Simulation summary

MgSc2Zr2N5 in I4/mmm, (001) surface | PBEsol | γ_surf: 1.4 J/m^2